Computed values

InLa₂MgN (P4/mmm, #123) by r2SCAN -> DOS near E_F (about ±0.4 eV) 0.353 states/eV per atom
W₃Ta₂Ti (P4/mmm, #123), Mo atom occupying a Ta lattice site, substituted fraction x = 1/8 by HSE06 -> DOS near E_F (about ±0.4 eV) 0.828 states/eV per atom
Ti₂CaO₄ (Cmcm, #63), Fe atom occupying a Ti lattice site, substituted fraction x = 1/12 by PBEsol -> DOS near E_F (about ±0.4 eV) 0.390 states/eV per atom, spin polarisation near the Fermi level -14.69 %, cell spin magnetic moment 2.238 Bohr magnetons, largest single-site spin moment (m_max) 3.046 Bohr magnetons
W₈Ge₂GaSi₁₃ (Cm, #8), middle pair by optB88-vdW -> DOS near E_F (about ±0.4 eV) 0.205 states/eV per atom
LaCoNiGa5 (Imm2) by WC -> DOS near E_F (about ±0.4 eV) 0.426 states/eV per atom
NbTaY₅O₁₂ (C2, #5) by SOGGA -> DOS near E_F (about ±0.4 eV) 0.078 states/eV per atom
RuVTi₂O₆ (R3, #146), neutral Ti antisite on the Ru site, 40-atom supercell by N12 -> DOS near E_F (about ±0.4 eV) 0.650 states/eV per atom, spin polarisation near the Fermi level 32.91 %, cell spin magnetic moment 10.42 Bohr magnetons, largest single-site spin moment (m_max) 1.950 Bohr magnetons
GaAgTe₂ (R3m, #160) by revTPSS -> DOS near E_F (about ±0.4 eV) 0.257 states/eV per atom
Sc2InS (R-3m), Br substituting for S, 1 in 7 by HSEsol -> DOS near E_F (about ±0.4 eV) 0.377 states/eV per atom
Cr₂WV (P4/mmm, #123), Nb atom occupying a W lattice site, substituted fraction x = 1/8 by PBEsol -> DOS near E_F (about ±0.4 eV) 0.640 states/eV per atom
Al₃Ir₂Ca₂ (C2/m, #12), neutral Ir antisite on the Al site (next to 3 Al and 3 Ir), 28-atom supercell by r2SCAN -> DOS near E_F (about ±0.4 eV) 0.483 states/eV per atom
GaZnCoRh (F-43m, #216), Pb atom occupying a Ga lattice site, substituted fraction x = 1/8 by r2SCAN+SOC -> DOS near E_F (about ±0.4 eV) 0.451 states/eV per atom
ZnCuHf₄ (P4/mmm, #123) by PBEsol -> DOS near E_F (about ±0.4 eV) 0.707 states/eV per atom
GaCr₂V₂Se₈ (Imm2, #44) by vdW-DF-C09 -> DOS near E_F (about ±0.4 eV) 0.351 states/eV per atom, spin polarisation near the Fermi level 80.79 %, largest single-site spin moment (m_max) 2.873 Bohr magnetons
Ir3Ni (Fmmm) by N12 -> DOS near E_F (about ±0.4 eV) 1.251 states/eV per atom
cubic Al₃Pu, neutral missing Al atom, 32-atom supercell by mTASK (remark: not the ground state) -> DOS near E_F (about ±0.4 eV) 0.880 states/eV per atom, spin polarisation near the Fermi level 59.06 %, cell spin magnetic moment 45.46 Bohr magnetons, largest single-site spin moment (m_max) 5.324 Bohr magnetons